Simulation summary

Calculations on tetragonal hafnium zirconate (HfZrO₄) in I4₁/a, tetragonal with PBE yield an energy relative to the Pmmn structure of -0.65 meV/atom. Calculations on hexagonal cobalt monosilicide (CoSi) in P6₃/mmc, hexagonal with r²SCAN (remark: doubtful: it includes the strain energy of another functional's geometry) yield an energy relative to the Pmmn structure of 554.9 meV/atom. Calculations on orthorhombic tantalum(V) oxide (Ta₂O₅) in Cmmm, orthorhombic with LDA (remark: doubtful: it includes the strain energy of another functional's geometry) yield an energy relative to the Pmmn structure of -1.07 meV/atom. With WC, we obtain for trigonal MgZnO₂ in P3m1, trigonal (remark: doubtful: it includes the strain energy of another functional's geometry) an energy relative to the Pmmn structure of 3.80 meV/atom.